| Crystal | Space group | System | Method | Net spin on the atom (in its Voronoi cell) [electrons] |
|---|---|---|---|---|
| diamond cubic Si | Fd-3m | C on Si's site next to Sb on Si's site, charge 0, spin 1/2, about C3v symmetry, nucleus: Si with 4 Si at 2.35 to 2.37 Å, 3.49 Å from the atom with the most spin, mean of 3 alike | DD-PBE0 on HSE06 geometries | 0.015 |